KNaCoBr$_4$ (P2$_1$/m) by r²SCAN+U+rVV10 → 3p orbital population per K atom (occupied states) 6.0, K 3p-band center vs. VBM (occupied states) -12.14 eV, 3d orbital population per Co atom (occupied states) 7.3, Co 3d-band center vs. VBM (occupied states) -3.00 eV, 4p orbital population per Br atom (occupied states) 5.6, Br 4p-band center vs. VBM (occupied states) -1.35 eV
NbRhPt (Cmcm) by r2SCAN meta-GGA → CIE 1976 lightness 80, CIELAB a* (+ red, − green) 1, b* 2, chroma C* 3